{"formula": "4H-SiC", "sg": "P63mc", "case": "P on Si's site next to interstitial H, 4H polytype, charge +1, spin 1/2, on the hexagonal site of Si, about C3v symmetry, nucleus: C with 4 Si at 1.87 to 1.90 Å, 3.55 Å from the atom with the most spin, mean of 3 alike", "xc": "DD-PBE0 on HSE06 geometries", "remark": "this charge is never the stable one", "A_iso(¹³C) [MHz]": 4.66, "axial component b of the carbon-13 hyperfine tensor (A∥ = a + 2b) [MHz]": 0.24, "net unpaired spin inside the atomic Voronoi polyhedron [electrons]": 0.001}
{"formula": "diamond (carbon)", "case": "Mg substitutional (MgC), charge -1, spin 1/2, about C3v symmetry, nucleus: C with 4 C at 1.49 to 1.56 Å and 1 Mg at 2.55 Å, 1.49 Å from the atom with the most spin, mean of 3 alike", "xc": "PBEsol on HSE06 geometries", "remark": "not a gapped ground state in this method", "A_iso(¹³C) [MHz]": -9.05, "axial component b of the carbon-13 hyperfine tensor (A∥ = a + 2b) [MHz]": 1.42, "net unpaired spin inside the atomic Voronoi polyhedron [electrons]": 0.007}